Compound & Space group & System & Functional & Volume [Å³/atom] \\
\hline
Sb4AlN5 & No. 119 & - & r²SCAN & 16.8 \\
LuScAu2O6 & No. 10 & +4.5% biaxial strain in the (100) plane & r²SCAN & 14.3 \\